{"compound": "amorphous SiO2 with one OH group to six Si (modelled as Si36O75H6)", "system": "one NO molecule, at one cell's lowest site, centred 3.19 Å from the nearest atom of the undisturbed glass, closest contact N to O 2.99 Å", "method": "r2SCAN on r2SCAN+rVV10 geometries", "remark": "not checked against measurements; the glass is a bond-switching model; the search can miss sites where the gas takes an electron or reacts", "solution energy (from the free gas, negative if bound) [eV]": -0.14}
{"compound": "Zn4SeS3", "space_group": "P-43m", "system": "Be on the Zn site (Be_Zn), ordered alloy", "method": "HSE06", "distance from the Be atom to its nearest neighbour, S (charge 0) [Å]": 2.16, "displacement of the Be atom from the lattice site (charge 0) [Å]": 0.00}
{"compound": "•N≡Ga2Al dangling bond with an added F, near the interface of Si3N4 on polar-face Al0.25Ga0.75N", "system": "in the Al0.25Ga0.75N, 1.1 Å away from interface 2 with Si3N4, nitrogen face (000-1)", "method": "r²SCAN", "remark": "one site in one model; one charge is only metastable; a lower structure may be missing; a nearby site is lower; a lower state of another sort isn't counted; involves a charge at which the stack's own anions bond to each other; the carrier is trapped on other atoms nearby; the same calculation in HSE06 missed its lab check", "transition level above valence band of Al0.25Ga0.75N (+3/+2) [eV]": -1.27}
{"compound": "wurtzite Al0.67Sc0.33N(0001) film sandwiched between Ti-terminated TiN(111) electrodes under short-circuit conditions", "system": "8 cation planes thick, ordered alloy with zigzag chains of the rarer cation, rock-salt TiN strained to fit the film, abrupt single-domain model, with Al in place of all the outermost cations at its top interface, polarized toward the top interface, planes counted from the interface that the polarization points away from", "method": "r2SCAN+rVV10", "remark": "not checked against measurements; the electrode is strained by up to 5.6%", "density of states at the Fermi level in cation plane 7 [per eV per cation]": 0.011, "density of states at the Fermi level in cation plane 8 [per eV per cation]": 0.0093}
{"compound": "step Al(CH3)2* + CuCl* → Al(CH3)2Cl* + Cu* on θ-CuAl2(101) terminated by Al/Cu", "method": "harmonic transition-state theory on optB88-vdW//rev-vdW-DF2", "remark": "the same calculation in rev-vdW-DF2 missed its lab check on barriers; the saddle is only one stage's, and another may be higher; DFT didn't follow the whole path", "log10 of the forward rate constant in s⁻¹ (200 °C, per site at unit coverages)": 12.2, "log10 of the forward rate constant in s⁻¹ (300 °C, per site at unit coverages)": 12.0, "log10 of the forward rate constant in s⁻¹ (400 °C, per site at unit coverages)": 11.9, "log10 of the backward rate constant in s⁻¹ (300 °C, per site at unit coverages)": 10.4}
{"compound": "interstitial hydrogen close to the interface of o-Hf0.5Zr0.5O2(100) with amorphous SiO2", "system": "host a-SiO2, depth from interface 1: 1.8 Å, bonded neighbors: 1 O at q = +1, 1 Si at q = -1", "method": "HSE06", "remark": "one site in one model; a metastable level; the H stays a proton, with its electrons on the stack's own atoms; its depth differs with its charge; this method missed its lab check; includes rebonding", "vertical level above valence band of orthorhombic Hf0.5Zr0.5O2 (charge 0 to -1) [eV]": 5.78, "relaxation energy after the vertical transition (charge 0 to -1) [eV]": 3.10, "mass-weighted displacement ΔQ between the charge states (0/-1) [amu^½ Å]": 9.6}
{"compound": "inward diffusion of H at the Ru(10-11) surface", "system": "the most weakly bound atom of an adsorbed layer of 10.6 H atoms/nm² (7 per cell), with the others left on the surface, from its most stable site on the surface to that up to 2.15 Å deep", "method": "r2SCAN+rVV10 on rescaled rev-vdW-DF2 geometries", "remark": "not checked against measurements; the saddle leads to a state with another adatom moved", "overall barrier (without zero-point energy) [eV]": 1.32}
{"compound": "CH3NC(CH3)NCH2 adsorbed on RuAl(110) exposing both Al and Ru atoms", "method": "optB88-vdW//rev-vdW-DF2", "remark": "the same calculation in rev-vdW-DF2 missed its lab check", "adsorption energy (negative if bound) [eV]": -3.04, "formation energy (against CH4(g), NH3(g) and H2(g)) [eV]": 2.99}
{"compound": "reaction NiCp(NO)* → Ni(Cp)* + NO* on Ni-terminated δ-Ni2Si(100) (axes b < a < c) precovered with 4.8 I per nm²", "system": "slab cell with a surface area of 1.05 nm²", "method": "harmonic transition-state theory on RPBE//rev-vdW-DF2", "remark": "no saddle was found on the path; may be too fast, as any rise to the separated fragments isn't counted; the reactant is unbound in this method, so this means little", "log10 of the forward rate constant in s⁻¹ (200 °C)": 11.4, "log10 of the forward rate constant in s⁻¹ (300 °C)": 11.9, "log10 of the forward rate constant in s⁻¹ (400 °C)": 12.2}
{"compound": "wurtzite AlN", "space_group": "P63mc", "system": "Mn on Al's site, charge +1, spin 3/2, about Cs symmetry, nucleus: Mn with 4 N at 1.87 to 1.90 Å, part of the defect and with the most spin", "method": "DD-PBE0 on HSE06 geometries", "remark": "not checked against measurements", "quadrupole coupling eQVzz/h of ⁵⁵Mn [MHz]": 74.2}
{"compound": "H2O2/HCl-mediated oxidation of the Ge-Ge bond of GeH(GeH3)(OH)-GeH3 (cluster model for Ge) in water", "system": "3 additional explicit water molecules, 1 M preassociated etchant, stepwise oxidation", "method": "B3LYP-D4/C-PCM", "remark": "this method missed its lab check; ωB97M-V's barriers for Ge and SiGe are far above those from measured etch rates", "Gibbs energy rise at 25 °C (between the two points that set ωB97M-V's barrier) [kJ/mol]": 100.2}
{"compound": "ZB ZnS(110) at a coverage of 1 H2S per top-layer Zn (2/3 as H2S*, 1/3 as SH* + H*)", "system": "band of the S-H stretch of weakly hydrogen-bonded SH bonded to three Zn (2 modes per cell), 1.2 nm² per periodic cell", "method": "r2SCAN+rVV10", "remark": "rough for a hydrogen-bonded group", "anharmonic wavenumber (Morse estimate) [cm-1]": 2444}